Calculated properties

At the DFT (r2SCAN) level, BaMnGa3 (Pm-3m, no. 221) shows an occupation n_5p per Ba atom of 5.9, a centroid of the occupied Ba 5p PDOS (EF = 0) of -13.51 eV, an occupation n_3d per Mn atom of 5.9, a centroid of the occupied Mn 3d PDOS (EF = 0) of -1.98 eV, an occupation n_4s per Ga atom of 1.4 and a centroid of the occupied Ga 4s PDOS (EF = 0) of -5.75 eV. At the r2SCAN+rVV10 level, Sr8AsN4 (C2/m) shows an occupation n_4s per As atom of 1.8, a centroid of the occupied As 4s PDOS (EF = 0) of -9.75 eV, an occupation n_4p per As atom of 4.8, a centroid of the occupied As 4p PDOS (EF = 0) of -1.63 eV, an occupation n_2p per N atom of 4.8 and a centroid of the occupied N 2p PDOS (EF = 0) of -1.51 eV. According to r2SCAN+rVV10, C12H28O4P2PtS4 (P-1, no. 2) has an occupation n_5d per Pt atom of 8.7, a mean energy of the filled platinum 5d states measured from the valence band edge of -1.97 eV, an occupation n_1s per H atom of 0.7, a mean energy of the filled hydrogen 1s states measured from the valence band edge of -5.43 eV, an occupation n_2p per C atom of 3.0 and a mean energy of the filled carbon 2p states measured from the valence band edge of -5.45 eV. According to DFT (r2SCAN), Sr2ScAsO6 (Fm-3m, no. 225) has an occupation n_2p per O atom of 5.1 and a mean energy of the filled oxygen 2p states measured from the valence band edge of -2.33 eV. At the r2SCAN+U level, Ti2O3 (C2/m, no. 12) shows an occupation n_3d per Ti atom of 2.1, a mean energy of the filled titanium 3d states measured from the valence band edge of -3.34 eV, an occupation n_2p per O atom of 5.0 and a mean energy of the filled oxygen 2p states measured from the valence band edge of -5.01 eV. At the DFT (r2SCAN) level, BaSrBiInO6 (P4_2/nnm, no. 134) shows an occupation n_5p per Ba atom of 5.9, a mean energy of the filled barium 5p states measured from the valence band edge of -10.31 eV, an occupation n_6s per Bi atom of 1.0, a mean energy of the filled bismuth 6s states measured from the valence band edge of -8.48 eV, an occupation n_6p per Bi atom of 1.1 and a mean energy of the filled bismuth 6p states measured from the valence band edge of -3.75 eV. According to DFT (r2SCAN), CoRh5 (Pmmm, no. 47) has an occupation n_3d per Co atom of 7.6, a centroid of the occupied Co 3d PDOS (EF = 0) of -2.83 eV, an occupation n_4d per Rh atom of 8.2 and a centroid of the occupied Rh 4d PDOS (EF = 0) of -3.09 eV. At the DFT (r2SCAN) level, Na4CaSi2Se6 (C2, no. 5) shows an occupation n_3p per Si atom of 2.4, an occupation n_4p per Se atom of 5.0 and a mean energy of the filled selenium 4p states measured from the valence band edge of -1.58 eV. According to DFT (r2SCAN), Ti2CrIr2CuAl2 (P-4m2) has an occupation n_3d per Ti atom of 2.9, a centroid of the occupied Ti 3d PDOS (EF = 0) of -2.72 eV, an occupation n_3d per Cr atom of 5.1, a centroid of the occupied Cr 3d PDOS (EF = 0) of -2.64 eV, an occupation n_5d per Ir atom of 8.0 and a centroid of the occupied Ir 5d PDOS (EF = 0) of -3.79 eV. According to r2SCAN+U, orthorhombic LaFeO3 (Pnma) has an occupation n_2p per O atom of 5.0 and a mean energy of the filled oxygen 2p states measured from the valence band edge of -2.47 eV. At the r2SCAN+rVV10 level, KIn3Br4 (P2/c, no. 13) shows an occupation n_3p per K atom of 6.0, a mean energy of the filled potassium 3p states measured from the valence band edge of -13.54 eV, an occupation n_5s per In atom of 1.8, a mean energy of the filled indium 5s states measured from the valence band edge of -2.96 eV, an occupation n_5p per In atom of 1.0 and an occupation n_4p per Br atom of 5.4. At the DFT (r2SCAN) level, In2IrO6 (Pnnm) shows an occupation n_2p per O atom of 4.8 and a mean energy of the filled oxygen 2p states measured from the valence band edge of -2.88 eV. According to r2SCAN+rVV10, PaSnCl6 (R-3, no. 148) has an occupation n_6d per Pa atom of 2.1, an occupation n_5f per Pa atom of 1.8, a mean energy of the filled protactinium 5f states measured from the valence band edge of -1.49 eV, an occupation n_5s per Sn atom of 1.9, a mean energy of the filled tin 5s states measured from the valence band edge of -6.06 eV and an occupation n_5p per Sn atom of 1.2. According to r2SCAN+rVV10, Na3AsBr6 (P21/c) has an occupation n_4s per As atom of 2.0, a mean energy of the filled arsenic 4s states measured from the valence band edge of -9.23 eV, an occupation n_4p per As atom of 2.4, an occupation n_4p per Br atom of 5.5 and a mean energy of the filled bromine 4p states measured from the valence band edge of -1.48 eV. According to DFT (r2SCAN), La4AuGa12 (Im-3m, no. 229) has an occupation n_4s per Ga atom of 1.1, a centroid of the occupied Ga 4s PDOS (EF = 0) of -5.95 eV, an occupation n_4p per Ga atom of 1.9 and a centroid of the occupied Ga 4p PDOS (EF = 0) of -2.99 eV. At the DFT (r2SCAN) level, WCoNi4 (C2/m, no. 12) shows an occupation n_5d per W atom of 5.1, a centroid of the occupied W 5d PDOS (EF = 0) of -3.56 eV, an occupation n_3d per Co atom of 7.7, a centroid of the occupied Co 3d PDOS (EF = 0) of -2.95 eV, an occupation n_3d per Ni atom of 8.8 and a centroid of the occupied Ni 3d PDOS (EF = 0) of -2.30 eV. According to DFT (r2SCAN), Fe5RuAl6 (P2/m, no. 10) has an occupation n_3d per Fe atom of 7.0, a centroid of the occupied Fe 3d PDOS (EF = 0) of -2.15 eV, an occupation n_4d per Ru atom of 7.7, a centroid of the occupied Ru 4d PDOS (EF = 0) of -2.71 eV, an occupation n_3p per Al atom of 2.3 and a centroid of the occupied Al 3p PDOS (EF = 0) of -4.09 eV. According to r2SCAN+rVV10, Ag2Al2Te3Se (C2, no. 5) has an occupation n_4d per Ag atom of 9.9, a mean energy of the filled silver 4d states measured from the valence band edge of -3.55 eV, an occupation n_3p per Al atom of 1.8, an occupation n_5s per Te atom of 1.7, a mean energy of the filled tellurium 5s states measured from the valence band edge of -11.22 eV and an occupation n_5p per Te atom of 4.6. At the r2SCAN+rVV10 level, Sr4Rh (Cmce) shows an occupation n_4d per Rh atom of 9.2 and a centroid of the occupied Rh 4d PDOS (EF = 0) of -1.67 eV. At the r2SCAN+rVV10 level, WMo3Te4Se4 (P3m1) shows an occupation n_5d per W atom of 4.9, a mean energy of the filled tungsten 5d states measured from the valence band edge of -3.27 eV, an occupation n_4d per Mo atom of 5.4, a mean energy of the filled molybdenum 4d states measured from the valence band edge of -2.56 eV, an occupation n_5s per Te atom of 1.8 and a mean energy of the filled tellurium 5s states measured from the valence band edge of -11.29 eV. At the r2SCAN+rVV10 level, C24H34N2O2Si2 (P-1, no. 2) shows an occupation n_2p per C atom of 3.0, a mean energy of the filled carbon 2p states measured from the valence band edge of -4.14 eV, an occupation n_2p per O atom of 4.8 and a mean energy of the filled oxygen 2p states measured from the valence band edge of -3.32 eV. According to DFT (r2SCAN), Co3Ni2Pd2 (C2/m, no. 12) has an occupation n_3d per Co atom of 7.7, a centroid of the occupied Co 3d PDOS (EF = 0) of -3.27 eV, an occupation n_3d per Ni atom of 8.8, a centroid of the occupied Ni 3d PDOS (EF = 0) of -2.18 eV, an occupation n_4d per Pd atom of 9.4 and a centroid of the occupied Pd 4d PDOS (EF = 0) of -3.16 eV. According to r2SCAN+rVV10, LaAg8Te6 (R-3) has an occupation n_4d per Ag atom of 9.9, a centroid of the occupied Ag 4d PDOS (EF = 0) of -4.20 eV, an occupation n_5d per La atom of 2.1, an occupation n_4f per La atom of 0.2, a centroid of the occupied La 4f PDOS (EF = 0) of -1.06 eV and an occupation n_5s per Te atom of 1.8. At the r2SCAN+U level, RbK2GdCr2O8 (C2, no. 5) shows an occupation n_4p per Rb atom of 6.0, a mean energy of the filled rubidium 4p states measured from the valence band edge of -10.69 eV, an occupation n_3p per K atom of 6.0, a mean energy of the filled potassium 3p states measured from the valence band edge of -13.59 eV, an occupation n_5d per Gd atom of 1.2 and a mean energy of the filled gadolinium 5d states measured from the valence band edge of -4.51 eV.